First-principles data

HSE06 run on Ti2NiFeO6 (space group R3, No. 146) finished: magnetization M = 0.60 μB per atom
HSE06 run on Sc2FeCo3, (10-10) film, about 8 Å thick (on the ordered crystal's own axes), with Zr for the outermost Sc finished: magnetization M = 0.96 μB per atom
HSE06 run on CoNi3Al3 (space group Imm2), (100) surface, 5.3 Å film (remark: doubtful: the cells may be in different spin or electronic states, so their differences needn't come from the stated change) finished: magnetization M = 0.38 μB per atom
optPBE-vdW run on Y2V2O7 (space group C2/m), (110) surface, 16.0 Å film finished: magnetization M = 0.18 μB per atom